Simulation summary

When SrPbCl4 (I4_1/amd) is calculated with r2SCAN+rVV10, the energy offset between the first and second valence bands is 0.00 eV.